Crystal; Symmetry; Case; Method; Calculated band gap [eV]
Al2O6Te; P-31m; biaxially strained by +1.5% in the (11-20) plane; HSE06 hybrid DFT; 3.52
Al2MgO6Sn; P-3m1; -; HSE06+D3(BJ); 1.51
CrGaF6; R-3; on the lattice of CrAlF6; QSGW; 9.95
CuIr2Ti3; P-3m1; -; r2SCAN meta-GGA; 0.00
AgCuPt8; P4/m; -; HSE06 hybrid DFT; 0.00
SbTa5; P2/m; -; HISS+SOC; 0.00
Fe2P2Ta; P-3m1; -; rSCAN; 0.00
AlLa3MnS7; P63; ↑↓↑↓ spin stacking of (0001) planes; HSE12; 3.40